DFT results

* Al6Re in Cmcm, 0.2 at.% excess Re: r2SCAN + dilute-defect thermodynamics (remark: this method missed its lab check on diffusion in compounds; a lower path may exist) effective activation energy for diffusion via Re interstitials along the b axis at 300 °C (formation + migration) 2.53 eV